Crystal, Symmetry, Case, Functional, Remark, Net moment [μB per atom]
Mo₃Co, Pm3̄n, -, PBEsol, -, 0.28
WMo₂Co₂, I4mm, -, r2SCAN, -, 0.41
CoMnS₃, P2₁/m, -, WC, -, 0.47
RuCoNi₂, R3̄m, "(112̄0) slab, 3.8 Å thin film", PBEsol, -, 0.86
WVO₄, Pbcn, "(010) slab, 5.5 Å thin film", HSE06, not the ground state, 0.50
Zn4RuO6, R-3c, -, optB88-vdW, -, 0.18
NiFe, P4/nmm, "(100) surface, 4.9 Å film", vdW-DF-cx, -, 1.66
CoPd2, Immm, -, r2SCAN, -, 0.92
Fe₃Al, -, "(101̄0)-cut slab, ~9 Å thick ({10-10} of the parent hexagonal lattice)", LDA, -, 1.27
Ni5Ge, Cmmm, "(010) surface, 15.5 Å film", r2SCAN, -, 0.30
BaSrCo4O6, C2/m, -, r2SCAN+rVV10, -, 0.33
FeSeO₄, Pmn2₁, -, HSE12s, not the ground state, 0.67
Mn₄RhCo₃, I4/mmm, "(100) slab, 8.1 Å thin film", BEEF-vdW, -, 2.33
Rb₂VCl₃F, Immm, "(100) slab, 10.5 Å thin film", HSE06, not the ground state, 0.43
MnRuSe₂, P4̄m2, "freestanding sheet, 2 monolayers", rVV10, -, 0.52
Ni₃Cu₄, C2/m, -, PBEsol, -, 0.05